DFT results

| compound | system | theory | remark | defect level (+2/+1) above E_V of a-ZrO2 [eV] |
|---|---|---|---|---|
| an O vacancy near the interface of amorphous ZrO2 on amorphous Al2O3 | 0.5 Å into the amorphous Al2O3 from interface 2, at a site bonded to 2 Al + 1 Zr | HISS | one site in one model; a nearby site is lower; a lower state of another sort isn't counted; a lower structure may be missing; the same calculation in HSE06 missed its lab check | 3.40 |